PET-MAD-S 1.6 (machine-learned potential) run on trigonal MgLiNaS2 in P3m1 finished: lowest q = 0 optical phonon frequency ν_opt (minus sign if imaginary) = 119.7 cm⁻¹, Tr(κ_L)/3 at 300 K = 3.708 W/(m·K), lattice thermal conductivity perpendicular to the c axis at 300 K = 4.494 W/(m·K), c-axis lattice thermal conductivity at 300 K = 2.135 W/(m·K), isotopically pure lattice thermal conductivity κ_pure at 300 K, averaged over x, y and z = 3.728 W/(m·K)
DFT-PBEsol run on tetragonal ordered Sn0.5Ge0.5P in I-42d finished: lowest q = 0 optical phonon frequency ν_opt (minus sign if imaginary) = 54.29 cm⁻¹
DFT-r2SCAN run on monoclinic strontium metavanadate in C2/m, (010)-plane biaxial strain: +1.6% finished: lowest q = 0 optical phonon frequency ν_opt (minus sign if imaginary) = 78.94 cm⁻¹, average ε_∞ = 4.367, n_avg (long-wavelength limit, mean over directions) = 2.090
DFT-r2SCAN run on tetragonal NiEuGe3 in I4mm finished: lowest q = 0 optical phonon frequency ν_opt (minus sign if imaginary) = 95.37 cm⁻¹
DFT-r2SCAN run on monoclinic Al2Sr2O5 in C2/m finished: lowest q = 0 optical phonon frequency ν_opt (minus sign if imaginary) = 105.9 cm⁻¹
DFT-HSE06 run on rhombohedral Sr2AsI in R-3m, under uniaxial strain of -1.5% in the [1-100] direction finished: lowest q = 0 optical phonon frequency ν_opt (minus sign if imaginary) = 52.02 cm⁻¹
DFT-PBEsol run on trigonal ordered In0.25Al0.75P0.75As0.25 in P3m1 finished: lowest q = 0 optical phonon frequency ν_opt (minus sign if imaginary) = 53.71 cm⁻¹
DFT-r2SCAN run on monoclinic BiAg2In in Pm, at 8 GPa finished: lowest q = 0 optical phonon frequency ν_opt (minus sign if imaginary) = 53.89 cm⁻¹
DFT (LDA) run on orthorhombic VTi2Si3 in Amm2 finished: lowest q = 0 optical phonon frequency ν_opt (minus sign if imaginary) = 144.3 cm⁻¹
DFT-PBEsol run on L21 AlCu2Ti, under uniaxial strain of -3% in the [110] direction finished: lowest q = 0 optical phonon frequency ν_opt (minus sign if imaginary) = 139.7 cm⁻¹
DFT-PBEsol run on monoclinic ordered Sc0.4In0.2Ga0.4N in C2/m finished: lowest q = 0 optical phonon frequency ν_opt (minus sign if imaginary) = 81.52 cm⁻¹, average ε_∞ = 9.195, n_avg (long-wavelength limit, mean over directions) = 3.032
DFT-PBEsol run on tetragonal Co6TiTa in P4/mmm finished: lowest q = 0 optical phonon frequency ν_opt (minus sign if imaginary) = 146.2 cm⁻¹, ρ_ab (phonon-limited, 300 K) = 14.08 uOhm cm, phonon resistivity ρ_ph parallel to c at T = 300 K = 15.38 uOhm cm, total EPC strength λ = 0.258, conduction-electron mean free path at 300 K = 6.636 nm